α-cristobalite SiO2(101) with 4.9 single silanols per nm², Si atom (in C5H15N2Si; bonded to 2 N and C, and to O of the surface) of the adsorbed product of the step O-H* + SiMe2(NMe2)2 → O-SiMe(NMe2)2* + CH4, coverage 0.61 per nm² / HSE06 ΔSCF on r2SCAN+rVV10 geometries (remark: not checked against measurements; the product may have lower forms) / change in Si 2p3/2 binding energy from that of Si bonded to 2 N and 2 C in bis(dimethylamino)dimethylsilane (BDMADMS) vapour: 1.09 eV
amorphous InGaZnO4 with 6.9 OH per nm², Si atom (bonded to 3 H and N, and to O of the surface) of intact adsorbed SiH3(NMe2), coverage 0.86 per nm² / r2SCAN ΔSCF on r2SCAN+rVV10 geometries (remark: not checked against measurements; one small patch, and a learned potential made the glass; the surface is metastable, as it has a lower form; partly dissociated, with a bond stretched by over 18%) / core-level Si 2p3/2 binding-energy shift (relative to Si bonded to 3 H and N in gaseous SiH3(NMe2)): -0.89 eV / initial-state part of the Si 2p3/2 shift (relative to Si bonded to 3 H and N in gaseous SiH3(NMe2)): 0.37 eV / final-state (screening) part of the Si 2p3/2 shift (relative to Si bonded to 3 H and N in gaseous SiH3(NMe2)): -1.26 eV
Si(100)-(2×1) with the dangling bond of every dimer atom saturated by one H, Si atom (in C8H11O2Si; bonded to 2 O and C, and to Si of the surface) of the adsorbed product of the step Si-H* + SiPh(OMe)3 → Si-SiPh(OMe)2* + MeOH, coverage 0.85 per nm² / HSE06 ΔSCF on r2SCAN+rVV10 geometries (remark: not checked against measurements; the product may have lower forms) / core-level Si 2p3/2 binding-energy shift (relative to Si bonded to 3 O and C in gaseous SiPh(OMe)3): -1.55 eV
amorphous Al$_2$O$_3$ with 7.2 OH groups/nm², Si atom (bonded to O and 3 C) of intact adsorbed SiMe3(OEt), coverage 0.90 per nm² / PBEsol ΔSCF on r2SCAN+rVV10 geometries (remark: not checked against measurements; one small patch, and a learned potential made the glass; the surface is metastable, as it has a lower form) / core-level Si 2p3/2 binding-energy shift (relative to Si bonded to O and 3 C in gaseous SiMe3(OEt)): 0.43 eV
β-Si$_3$N$_4$(0001) surface with 6.0 NH$_2$ and 6.0 NH groups per nm², Si atom (in H7HfIN3Si; bonded to 2 H, N and I) of the adsorbed product of the step Hf-N-H* + SiH2I2 → Hf-N-SiH2I* + HI (earlier: HfCl4 binds at N-H and loses Cl as HCl, then NH3 replaces the grafted group's Cl with NH2, releasing HCl (three times)), coverage 0.67 per nm² / HSE06 ΔSCF on r2SCAN+rVV10 geometries (remark: not checked against measurements; the product may have lower forms) / Si 2p3/2 core-electron binding energy shift (ΔCEBE) from Si attached to 2 H and 2 I in an isolated SiH$_2$I$_2$ molecule: -3.02 eV
adsorbate-free Ir (111) facet, Si atom (bonded to H and 3 N) of intact adsorbed SiH(NMe2)3, coverage 0.98 per nm² / PBEsol ΔSCF on r2SCAN+rVV10 geometries (remark: not checked against measurements; at best metastable, as a reacted form is lower) / core-level Si 2p3/2 binding-energy shift (relative to Si bonded to H and 3 N in gaseous SiH(NMe2)3, after adding the adsorbate-free surface's work function): 0.61 eV
OH-terminated m-HfO$_2$(-111) (terminal OH: 2.3 nm⁻², bridging OH: 2.3 nm⁻²), Si atom (bonded to 3 O and C, and to O of the surface) of intact adsorbed (3-aminopropyl)triethoxysilane, coverage 0.76 per nm² / r2SCAN ΔSCF on r2SCAN+rVV10 geometries (remark: not checked against measurements; partly dissociated, with a bond stretched by over 18%; a bond of the surface opens) / core-level Si 2p3/2 binding-energy shift (relative to Si bonded to 3 O and C in gaseous APTES): -0.14 eV / initial-state part of the Si 2p3/2 shift (relative to Si bonded to 3 O and C in gaseous APTES): 1.11 eV / final-state (screening) part of the Si 2p3/2 shift (relative to Si bonded to 3 O and C in gaseous APTES): -1.25 eV
adsorbate-free Rh (111) facet, Si atom (bonded to 3 Cl and Si; one of 2 alike) of intact adsorbed Si2Cl6, coverage 1.01 per nm² / RPBE ΔSCF on r2SCAN+rVV10 geometries (remark: not checked against measurements; at best metastable, as a reacted form is lower) / ΔBE(Si 2p3/2) vs. Si bonded to 3 Cl and Si in Si$_2$Cl$_6$(g) after adding Φ of the adsorbate-free surface: -1.77 eV
clean NiAl(110) slab, Si atom (bonded to 2 Cl, and to 2 Ni of the surface) of intact adsorbed SiH2Cl2, coverage 1.08 per nm² / RPBE ΔSCF on r2SCAN+rVV10 geometries (remark: not checked against measurements; partly dissociated, with a bond stretched by over 18%) / Si 2p3/2 core-electron binding energy shift (ΔCEBE) from Si attached to 2 H and 2 Cl in an isolated SiH$_2$Cl$_2$ molecule after adding the work function of the surface without adsorbate: -2.67 eV
adsorbate-free Ru (0001) facet, Si atom (in C2H6Si; bonded to 2 C, and to 3 Ru of the surface) of the adsorbed product of the step SiMe3* → SiMe2* + Me* (earlier: SiMe3(NMe2) dissociates at its bond to NMe2), coverage 0.99 per nm² / RPBE ΔSCF on r2SCAN+rVV10 geometries (remark: not checked against measurements; the product may have lower forms) / core-level Si 2p3/2 binding-energy shift (relative to Si bonded to N and 3 C in gaseous SiMe3(NMe2), after adding the adsorbate-free surface's work function): -1.77 eV